Task: estimate the r2SCAN+rVV10 result for Pb6PoSe5 (space group C2/m).
Answer: average Bader charge of Pb 0.89 e, average Bader charge of Po -0.64 e and average Bader charge of Se -0.94 e

Task: estimate the r2SCAN+rVV10 result for C14H14O2S (space group Pc, No. 7).
Answer: average Bader charge of C -0.05 e, average Bader charge of H 0.07 e, average Bader charge of O -1.38 e and average Bader charge of S 2.58 e

Q: What does r2SCAN+rVV10 give for CsAuBr2Cl6 (space group P1, No. 1)?
A: The average Bader charge of Cs is 0.89 e, the average Bader charge of Au is 0.83 e, the average Bader charge of Br is 0.15 e and the average Bader charge of Cl is -0.34 e.

Task: estimate the r2SCAN result for francium cobalt selenide (FrCo5Se8) (space group C2/m, No. 12).
Answer: average Bader charge of Fr 0.80 e, average Bader charge of Co 0.60 e and average Bader charge of Se -0.47 e

Task: estimate the r2SCAN result for the Fe-Ni-Pt compound Fe3NiPt12 (space group P4/mmm, No. 123).
Answer: average Bader charge of Fe 1.05 e, average Bader charge of Ni 0.52 e and average Bader charge of Pt -0.31 e

Q: What does r2SCAN+rVV10 give for C36H36N2O3Zn (space group C2, No. 5)?
A: The average Bader charge of N is -1.27 e, the average Bader charge of H is 0.04 e, the average Bader charge of Zn is 1.29 e, the average Bader charge of C is 0.10 e and the average Bader charge of O is -1.20 e.

Q: What does r2SCAN give for francium lead mercury fluoride (Fr3PbHg2F9) (space group P-3m1, No. 164)?
A: The average Bader charge of Fr is 0.94 e, the average Bader charge of Pb is 1.60 e, the average Bader charge of Hg is 1.29 e and the average Bader charge of F is -0.78 e.

Q: What does r2SCAN give for Ag3AuZn4 (space group I4/mmm)?
A: The average Bader charge of Ag is -0.24 e, the average Bader charge of Au is -0.80 e and the average Bader charge of Zn is 0.38 e.

Q: What does r2SCAN give for nickel platinum antimonide (NiPtSb4) (space group P2/m, No. 10)?
A: The average Bader charge of Ni is -0.27 e, the average Bader charge of Pt is -0.91 e and the average Bader charge of Sb is 0.30 e.

Task: estimate the r2SCAN result for the Rh-Ga compound Rh5Ga3 (space group Cmmm, No. 65).
Answer: average Bader charge of Rh -0.40 e and average Bader charge of Ga 0.66 e

Q: What does r2SCAN+rVV10 give for sodium gold antimonide (Na5AuSb2) (space group R-3m, No. 166)?
A: The average Bader charge of Na is 0.80 e, the average Bader charge of Au is -1.00 e and the average Bader charge of Sb is -1.51 e.

Task: estimate the r2SCAN result for calcium nickel germanide (Ca2Ni3Ge5) (space group Ibam, No. 72).
Answer: average Bader charge of Ca 1.38 e, average Bader charge of Ni -0.40 e and average Bader charge of Ge -0.31 e

Task: estimate the r2SCAN result for barium rhodium phosphide (BaRh3P2) (space group C2/m, No. 12).
Answer: average Bader charge of Ba 1.28 e, average Bader charge of Rh -0.23 e and average Bader charge of P -0.30 e

Q: What does r2SCAN give for barium palladium tin antimonide (Ba2Pd4SnSb3) (space group P-4m2, No. 115)?
A: The average Bader charge of Ba is 1.29 e, the average Bader charge of Pd is -0.63 e, the average Bader charge of Sn is 0.25 e and the average Bader charge of Sb is -0.10 e.

Task: estimate the r2SCAN+rVV10 result for C11H9ClN4O4 (space group P-1, No. 2).
Answer: average Bader charge of C 0.46 e, average Bader charge of H 0.27 e, average Bader charge of O -0.88 e, average Bader charge of N -0.91 e and average Bader charge of Cl -0.23 e

Q: What does r2SCAN+rVV10 give for C18H18O5 (space group C2, No. 5)?
A: The average Bader charge of C is 0.26 e, the average Bader charge of H is 0.06 e and the average Bader charge of O is -1.17 e.

Q: What does r2SCAN give for CaBi2O6 (space group P-31m)?
A: The average Bader charge of Ca is 1.68 e, the average Bader charge of Bi is 2.60 e and the average Bader charge of O is -1.14 e.

Q: What does r2SCAN give for Ti2RuZn (space group P4/mmm)?
A: The average Bader charge of Ti is 1.33 e, the average Bader charge of Ru is -1.81 e and the average Bader charge of Zn is -0.86 e.

Task: estimate the r2SCAN+U result for KMnCl3 (space group P4/mbm).
Answer: average Bader charge of K 0.89 e, average Bader charge of Mn 1.47 e and average Bader charge of Cl -0.79 e

Task: estimate the r2SCAN result for Sc5Ga2As (space group Amm2).
Answer: average Bader charge of Sc 1.31 e, average Bader charge of Ga -2.26 e and average Bader charge of As -2.01 e

Task: estimate the r2SCAN+rVV10 result for magnesium mercury selenide (MgHg4Se5) (space group P3m1, No. 156).
Answer: average Bader charge of Mg 1.65 e, average Bader charge of Hg 0.44 e and average Bader charge of Se -0.68 e

Task: estimate the r2SCAN+rVV10 result for barium zinc antimonide (BaZnSb2) (space group I4/mmm, No. 139).
Answer: average Bader charge of Ba 1.27 e, average Bader charge of Zn 0.31 e and average Bader charge of Sb -0.79 e

Q: What does r2SCAN give for Hf4ZnSnC2 (space group P-6m2)?
A: The average Bader charge of Hf is 1.64 e, the average Bader charge of Zn is -1.06 e, the average Bader charge of Sn is -0.97 e and the average Bader charge of C is -2.27 e.

Task: estimate the r2SCAN result for the Sc-Ti-Zn compound Sc5TiZn4 (space group P4/mmm, No. 123).
Answer: average Bader charge of Sc 1.36 e, average Bader charge of Ti -0.88 e and average Bader charge of Zn -1.48 e

Q: What does r2SCAN give for sodium protactinium titanium oxide (NaPaTiO5) (space group C2/c, No. 15)?
A: The average Bader charge of Na is 0.90 e, the average Bader charge of Pa is 3.03 e, the average Bader charge of Ti is 2.25 e and the average Bader charge of O is -1.24 e.

Q: What does r2SCAN+U+rVV10 give for (H3O)Fe(AsF6)2F (space group Pnma, No. 62)?
A: The average Bader charge of Fe is 1.63 e, the average Bader charge of H is 0.71 e, the average Bader charge of As is 3.27 e, the average Bader charge of O is -1.23 e and the average Bader charge of F is -0.70 e.

Task: estimate the r2SCAN result for wurtzite BAs (space group P63mc).
Answer: average Bader charge of B 0.20 e and average Bader charge of As -0.20 e

Q: What does r2SCAN give for Zr2OS3 (space group C2/m, No. 12)?
A: The average Bader charge of Zr is 2.29 e, the average Bader charge of O is -1.36 e and the average Bader charge of S is -1.08 e.

Q: What does r2SCAN give for Li6ZnO4 (space group P42/nmc)?
A: The average Bader charge of Li is 0.87 e, the average Bader charge of Zn is 1.17 e and the average Bader charge of O is -1.61 e.

Task: estimate the r2SCAN result for the In-Sn-Bi compound In8Sn3Bi2 (space group C2/m, No. 12).
Answer: average Bader charge of In 0.13 e, average Bader charge of Sn -0.11 e and average Bader charge of Bi -0.35 e

Q: What does r2SCAN+U give for cesium manganese oxide (Cs3MnO3) (space group P-1, No. 2)?
A: The average Bader charge of Cs is 0.80 e, the average Bader charge of Mn is 1.61 e and the average Bader charge of O is -1.33 e.

Q: What does r2SCAN give for RaCO3 (space group Pnma)?
A: The average Bader charge of Ra is 1.72 e, the average Bader charge of C is 2.32 e and the average Bader charge of O is -1.35 e.